Computed values

| Formula | Space group | Case | Method | Remark | E_f [eV] |
|---|---|---|---|---|---|
| Ag2Zn7 | P-31m | neutral H interstitial, 27-atom cell, Zn-rich | LDA | doubtful: it includes the strain energy of another functional's geometry | 0.4 |
| AlAs4In5Sb2 | No. 1 | neutral Cu interstitial defect (Cu_{i}), 24 atoms per supercell, pure elements as reference | HSE06 | doubtful: it includes the strain energy of another functional's geometry | 1.4 |
| Al3HfZr12 | No. 123 | neutral vacancy on the Al sublattice (VAl) (site 2 of 2), 32 atoms per supercell, pure elements as reference | PBEsol | - | 3.5 |
| AsGa3NP | No. 156 | neutral As interstitial (As_{i}), 36 atoms per supercell, pure elements as reference | optPBE-vdW | doubtful: it includes the strain energy of another functional's geometry | 1.0 |
| C4NbTaTi2 | No. 139 | neutral vacancy on the Ti sublattice (VTi), 32 atoms per supercell, pure elements as reference | r2SCAN | - | 6.6 |
| WRu2Zn | Fm-3m | neutral Zn vacancy, 32-atom cell, from the pure elements | r2SCAN | - | 2.1 |
| CoPSe | P213 | neutral Co-on-Se antisite, 48-atom cell, from the pure elements | PET-OMat-S (machine-learned potential) | - | 2.7 |
| GeN2OSi | No. 25 | neutral vacancy on the O sublattice (VO) (next to 2 Si), 40 atoms per supercell, pure elements as reference | r2SCAN | - | 5.7 |
| MoN7Ti4Zr2 | No. 2 | neutral vacancy on the N sublattice (VN) (next to 2 Mo and 4 Ti), 42 atoms per supercell, pure elements as reference | PET-MAD-S 1.6 (machine-learned potential) | - | 1.2 |
| O8P2SnSr | No. 147 | neutral H interstitial defect (H_{i}), 36 atoms per supercell, pure elements as reference | HSE06 | doubtful: it includes the strain energy of another functional's geometry | 1.3 |
| BiLiO6Sc2 | No. 146 | neutral vacancy on the Bi sublattice (VBi), 40 atoms per supercell, pure elements as reference | PBEsol | - | 9.7 |
| CuMn2Rh9 | No. 123 | neutral Cu on the Mn site (CuMn), 48 atoms per supercell, pure elements as reference | r2SCAN | - | 1.2 |
| Al2O6PbTi | No. 15 | neutral vacancy on the Ti sublattice (VTi), 40 atoms per supercell, pure elements as reference | r²SCAN+rVV10 | - | 12.4 |
| Pb3SnSe2Te2 | P4mm | neutral Te vacancy (next to 6 Pb), 32-atom cell, from the pure elements | rVV10 | - | 1.9 |
| GaHf2Pt9 | No. 123 | neutral vacancy on the Hf sublattice (VHf), 24 atoms per supercell, pure elements as reference | MACE-MPA-0 (machine-learned potential) | - | 5.2 |
| Cu3MgZn9 | No. 2 | neutral vacancy on the Cu sublattice (VCu) (next to 2 Cu and 8 Zn), 26 atoms per supercell, pure elements as reference | GAM | doubtful: it includes the strain energy of another functional's geometry | 0.8 |
| Rh3Cu | C2/m | neutral Cu vacancy, 32-atom cell, Cu-rich | PBEsol | - | 1.7 |
| Mg3Gd | Fm-3m | neutral Mg vacancy (next to 4 Gd and 4 Mg), 32-atom cell, Mg-rich | PBEsol | not the ground state | 1.1 |
| AlGaSb2 | No. 160 | neutral vacancy on the Al sublattice (VAl) (site 2 of 2), 32 atoms per supercell, pure elements as reference | HSE06 | doubtful: it includes the strain energy of another functional's geometry | 3.2 |
| Se8TaTiZr2 | No. 12 | neutral vacancy on the Se sublattice (VSe) (site 3 of 4), 24 atoms per supercell, pure elements as reference | rVV10 | - | 2.6 |
| SnGe2Si5 | P-42m | neutral Sn interstitial, 32-atom cell, from the pure elements | r2SCAN | doubtful: a label or description may not fit the structure that was computed | 4.5 |
| Al3Hf2Ru | No. 166 | neutral vacancy on the Al sublattice (VAl), 24 atoms per supercell, pure elements as reference | r2SCAN | - | 3.0 |
| Ti2CN | P3m1 | neutral Ti vacancy (site 5 of 6), 48-atom cell, from the pure elements | PET-OMAD-S (machine-learned potential) | - | 5.9 |
| PbSSeSn | No. 10 | neutral vacancy on the Pb sublattice (VPb) (next to 4 S and 2 Se), 32 atoms per supercell, pure elements as reference | MACE-MPA-0 (machine-learned potential) | - | 0.8 |